Calculated properties

Within r²SCAN+U, Tl<sub>2</sub>GaPuBr<sub>6</sub> (P2<sub>1</sub>/c, No. 14) is found to have a Pu spin moment magnitude (with SOC) of 4.64 Bohr magnetons and a total spin magnetic moment with spin-orbit coupling of 4.85 μB per formula unit. Within r²SCAN+U, LiSnVCl6 (P-31c) is found to have a V spin moment magnitude (with SOC) of 1.76 Bohr magnetons. PbEuTeO<sub>6</sub> (P312, No. 149) was studied in r2SCAN meta-GGA, where its Eu spin moment magnitude (with SOC) equals 6.42 Bohr magnetons. Cd<sub>2</sub>UTcO<sub>8</sub> (Cmmm, No. 65) was studied in r2SCAN meta-GGA, where its Tc spin moment magnitude (with SOC) equals 0.46 Bohr magnetons.